- bare (110)-oriented InP surface, recoil ejection of In from the surface, kick 25° from the outward normal at a random open azimuth to the In atom, which has 3 In-P bonds to the surface and lies 0.64 Å below the highest atom, 1.47 nm² cell at 0 K, one trajectory after a recoil of 6.631 eV: r²SCAN molecular dynamics kinetic energy of the In along the normal (at 18.98 fs) 4.84 eV, kinetic energy of the In along the normal (at 37.04 fs) 3.78 eV, kinetic energy of the In along the normal (at 57.46 fs) 3.07 eV, kinetic energy of the In along the normal (at 79.76 fs) 2.62 eV, kinetic energy of the In along the normal (at 103.83 fs) 2.20 eV, kinetic energy of the In along the normal (at 133.05 fs) 1.73 eV